Simulation summary

[PBEsol] SnGe3Si2N8 (C2/m), neutral vacancy on the Ge sublattice (6-fold site), calculated in a cell of 28 atoms (remark: doubtful: the moment doesn't fit the electron count, so bands are partly filled on this k-mesh): net magnetic moment of the simulation cell (spin only) = 2.534 μ_B, highest spin magnetic moment among all atomic sites = 0.365 μ_B
[r2SCAN+rVV10] beta-FeB4O7, Al dopant on a B site (site 2 of 2), site fraction 1/16: net magnetic moment of the simulation cell (spin only) = 16 μ_B, highest spin magnetic moment among all atomic sites = 3.534 μ_B
[CAM-B3LYP] Sr3SiO (Pnma), As dopant on a Si site, site fraction 1/8 (remark: doubtful): net magnetic moment of the simulation cell (spin only) = 1 μ_B
[BLYP] Sn3Si4Ge7 (R3), neutral vacancy on the Si sublattice (site 1 of 2), calculated in a cell of 28 atoms (remark: doubtful): net magnetic moment of the simulation cell (spin only) = 0.001 μ_B
[SOGGA] monoclinic double perovskite Sr2InNbO6, Ge dopant on a Nb site, site fraction 1/4: net magnetic moment of the simulation cell (spin only) = 1.001 μ_B, highest spin magnetic moment among all atomic sites = 0.139 μ_B
[r2SCAN] Rb2MnCl4 (rubidium tetrachloromanganate(II)) (I4/mmm), I dopant on a Cl site (next to 1 Mn), site fraction 1/16: net magnetic moment of the simulation cell (spin only) = 0.000 μ_B, highest spin magnetic moment among all atomic sites = 4.519 μ_B
[HSEsol] RbMg4Sb3 (R-3m), neutral vacancy on the Sb sublattice (8-fold site), calculated in a cell of 32 atoms (remark: doubtful): net magnetic moment of the simulation cell (spin only) = 1 μ_B
[SCAN] β′-molybdenum(VI) oxide, Cu dopant on a Mo site (site 2 of 2), site fraction 1/8: net magnetic moment of the simulation cell (spin only) = 5 μ_B, highest spin magnetic moment among all atomic sites = 1.030 μ_B
[mBEEF] In6N4PAs (P3m1), O dopant on a N site (site 3 of 4), site fraction 1/12 (remark: doubtful): net magnetic moment of the simulation cell (spin only) = 0.000 μ_B, highest spin magnetic moment among all atomic sites = 0.000 μ_B
[r2SCAN] BaB2SnO6 (R-3), In dopant on a Sn site, site fraction 1/4: net magnetic moment of the simulation cell (spin only) = 1 μ_B, highest spin magnetic moment among all atomic sites = 0.081 μ_B
[HSE06] Ca3CoRhO6 (R-3c), neutral Co vacancy, 44-atom cell: net magnetic moment of the simulation cell (spin only) = 15 μ_B, highest spin magnetic moment among all atomic sites = 3.012 μ_B
[r2SCAN+D3(BJ)] Ag2MnI4 (P-42m), Cu dopant on a Mn site, site fraction 1/4 (remark: doubtful: the moment doesn't fit the electron count, so bands are partly filled on this k-mesh): net magnetic moment of the simulation cell (spin only) = 15.49 μ_B, highest spin magnetic moment among all atomic sites = 4.513 μ_B
[r2SCAN] wolframite InTaO4 (P2/c), Mo substituting for Ta, 1 in 4: net magnetic moment of the simulation cell (spin only) = 1 μ_B, highest spin magnetic moment among all atomic sites = 0.568 μ_B
[SOGGA] wurtz-kesterite Ag2ZnSiS4, Sb dopant on a S site (site 2 of 4), site fraction 1/16: net magnetic moment of the simulation cell (spin only) = 0.999 μ_B, highest spin magnetic moment among all atomic sites = 0.215 μ_B
[TASK] La2S2Po (P-3m1), Bi dopant on a Po site, site fraction 1/6: net magnetic moment of the simulation cell (spin only) = 1.01 μ_B, highest spin magnetic moment among all atomic sites = 0.334 μ_B
[N12] scheelite-type zirconium orthosilicate, Cr dopant on a Si site, site fraction 1/8: net magnetic moment of the simulation cell (spin only) = 1.999 μ_B, highest spin magnetic moment among all atomic sites = 1.698 μ_B